Calculated properties

crystal & space group & case & functional & ⟨δ⟩ relative to Ru metal [mm/s] \\
\hline
monoclinic Ru$_{3}$CrTa$_{6}$ & No. 11 & 99Ru Mössbauer spectrum & r2SCAN & 0.00 \\
orthorhombic RuTaB & No. 55 & 99Ru Mössbauer spectrum & r2SCAN & -0.13 \\
orthorhombic Sn$_{5}$Ru$_{3}$La$_{2}$ & No. 72 & 99Ru Mössbauer spectrum & r2SCAN & -0.59 \\
orthorhombic Ru (ruthenium) & No. 42 & 99Ru Mössbauer spectrum & r2SCAN & 0.03 \\
ScRu5Al4 & P4/mmm & 99Ru Mössbauer spectrum & r2SCAN & -0.34 \\
tetragonal Ga$_{4}$Ru$_{5}$Ge & No. 123 & 99Ru Mössbauer spectrum & r2SCAN & -0.60 \\
orthorhombic Ru$_{2}$LaP & No. 63 & 99Ru Mössbauer spectrum & r2SCAN & -0.12 \\
Zr4Ru3Cu & Pmmm & 99Ru Mössbauer spectrum & r2SCAN & 0.04 \\
triclinic Pt$_{2}$Rh$_{6}$Ru$_{3}$ & No. 2 & 99Ru Mössbauer spectrum & r2SCAN & -0.11 \\
rhombohedral Ru$_{4}$Nb$_{3}$Ge & No. 166 & 99Ru Mössbauer spectrum & r2SCAN & -0.22 \\
orthorhombic Ga$_{4}$RhRu$_{3}$ & No. 47 & 99Ru Mössbauer spectrum & r2SCAN & -0.60 \\
V4Ru5Pd & P4/mmm & 99Ru Mössbauer spectrum & r2SCAN & 0.03 \\